DFT results

Y6Sn2TeSe3 (C2/m) by r²SCAN+rVV10 → shear modulus 41.7 GPa, modulus of elasticity 104 GPa, Poisson ratio 0.25, mass density 5.87 g/cm3, bulk modulus −V(∂P/∂V) 68.8 GPa, universal elastic anisotropy index 1.1